{"compound": "ordered Sn0.125Si0.875", "space_group": "R3, No. 146", "method": "r²SCAN", "density [g/cm³]": 3.320, "mean distance to the nearest neighbour [Å]": 2.371, "lattice constant a [Å]": 9.697, "lattice constant c [Å]": 5.810, "mean distance from the Sn site to its 4 nearest neighbours [Å]": 2.602}